orthorhombic Ca3Ta4Nb2O12 (#35), temperature: 300 / HSE / mean lattice thermal conductivity with one isotope of each element at 300 K by the Boltzmann equation in HSE06 22.04 W/(m K) / share of the heat-carrying phonons' scattering that is by four-phonon collisions at 300 K by the Boltzmann equation in HSE06 3.6 % / free path beyond which half of the heat is carried at 300 K by the Boltzmann equation in HSE06 74.0 nm
rhombohedral WBSe3 (#160), temperature: 300 / HSE06+D3 / mean lattice thermal conductivity with one isotope of each element at 300 K by the Boltzmann equation in HSE06 93.18 W/(m K) / share of the heat-carrying phonons' scattering that is by four-phonon collisions at 300 K by the Boltzmann equation in HSE06 2.6 % / free path beyond which half of the heat is carried at 300 K by the Boltzmann equation in HSE06 169.1 nm
monoclinic BeGe4O9 (#12), temperature: 300 / HSE / mean lattice thermal conductivity with one isotope of each element at 300 K by the Boltzmann equation in HSE06 28.71 W/(m K) / share of the heat-carrying phonons' scattering that is by four-phonon collisions at 300 K by the Boltzmann equation in HSE06 3.1 % / free path beyond which half of the heat is carried at 300 K by the Boltzmann equation in HSE06 54.2 nm
monoclinic HgGaAlGeP4 (#4), temperature: 300, grain: 50 / HSE / mean lattice thermal conductivity with one isotope of each element at 300 K by the Boltzmann equation in HSE06 11.08 W/(m K) / share of the heat-carrying phonons' scattering that is by four-phonon collisions at 300 K by the Boltzmann equation in HSE06 11.7 % / free path beyond which half of the heat is carried at 300 K by the Boltzmann equation in HSE06 558.0 nm / share of the lattice thermal conductivity in HSE06 at 300 K that is left in grains of 50 nm 23 %